First-principles data

## BaZnOSe [Cmcm]
hybrid DFT (HSE06) results
theoretical least direct gap: 3.00 eV
theoretical band gap with spin-orbit coupling: 2.96 eV

## CaZn2As2 [P-3m1]
r2SCANh results
theoretical least direct gap: 1.38 eV
theoretical band gap with spin-orbit coupling: 1.28 eV
density: 5.12 g/cm³
energy above competing phases: -101 meV/atom
observed: density 5.06 g/cm³ (CaAl2Si2 type, X-ray density, X-ray diffraction)

## TmBiO3 [R3c]
hybrid DFT (HSE06) results
remark: 4f levels left out
theoretical least direct gap: 4.47 eV

## Cu2MgSiSe3S [Cm]
r2SCAN+rVV10 results
theoretical band gap: 1.48 eV

## wadeite-type K2TiSi3O9
hybrid DFT (HSE06) results
theoretical band gap: 5.18 eV

## SrAg6Si2 [P4/mmm]
r2SCAN+rVV10 results
shear modulus: 35 GPa
Young's modulus: 93 GPa

## Sc3Bi2Se [P63/mmc]
r2SCAN+rVV10 results
density: 6.99 g/cm³
energy above competing phases: 53 meV/atom
cohesive energy: 4.55 eV/atom
states at Fermi level: 0.40 per eV per atom

## Pb2Bi2Se5 [P-3m1]
hybrid DFT (HSE06) results
theoretical least direct gap: 0.92 eV

## KGd2CuSe4 [Cmcm]
hybrid DFT (HSE06) results
theoretical least direct gap: 1.86 eV

## Nb5SiB2 [I4/mcm]
DFT (r2SCAN) results
density: 7.52 g/cm³
energy above competing phases: -25 meV/atom
cohesive energy: 6.88 eV/atom
states at Fermi level: 0.37 per eV per atom

## Mg4Mn5Te3O18(10-1) surface [C2/c]
r2SCAN+U results
ionization energy: 4.75 eV

## Sc3GaO [Pm-3m]
r2SCAN+rVV10 results
density: 4.53 g/cm³
energy above competing phases: -36 meV/atom
cohesive energy: 5.38 eV/atom
states at Fermi level: 0.57 per eV per atom